Calculated properties

Task: estimate the DFT-PBEsol result for CrSb2 (Pnn2) (+2% uniaxial strain along [100], other dimensions held).
Answer: mean distance to the nearest neighbour 2.675 Å, shortest distance from Cr to its first shell of neighbours 2.675 Å and longest distance from Cr to its first shell of neighbours 2.708 Å

Task: estimate the DFT (r2SCAN) result for Sr2HfFeO6 (Fm-3m, cubic).
Answer: net moment 0.20 μB per atom

Task: estimate the WC result for TaNbVN3 (P3m1, trigonal) ((0001) in-plane biaxial strain of +1%).
Answer: volume 10.2 Å³ per atom

Task: estimate the rSCAN result for MgBeZn3Se5 (Imm2, orthorhombic).
Answer: theoretical smallest direct gap 2.363 eV

Q: What does r2SCAN+rVV10 give for Ru6Co4CuNi (P3m1, trigonal)?
A: The density of states within about 0.4 eV of the Fermi level is 0.822 states/eV per atom, the spin polarisation near the Fermi level is -29.52 % and the largest spin moment on one atom is 2.022 μB.

Q: What does mBJ give for SnSiO4 (P312, trigonal) ((0001) in-plane biaxial strain of +3%) (remark: doubtful)?
A: The hole mass (harmonic mean over directions) is 5.896 m_e.

Q: What does SCAN+rVV10 give for RhSeSO8 (Cm, monoclinic) (at 8 gigapascals)?
A: The net moment is 0.09 μB per atom.

Task: estimate the DFT-PBEsol result for Y2Rh5P2 (P4/mmm, tetragonal) (remark: doubtful).
Answer: density of states within about 0.2 eV of the Fermi level 0.473 states/eV per atom